DFT-r2SCAN predicts that AuPdSn2 [P-3m1, no. 164] (at 2 GPa) has a bulk modulus K of 114 GPa.
GLLB-SC predicts that hexagonal delafossite CuO2Sc (+1.5% uniaxial strain along [0001]) has an average electron effective mass of 0.72 m0.